Within DFT (PBEsol), the Fe-Co-Pt compound Fe₃Co₄Pt (Cmmm, No. 65) (uniaxially strained by -2.4% along [001]) is found to have an atomic volume of 11.6 Å³ per atom.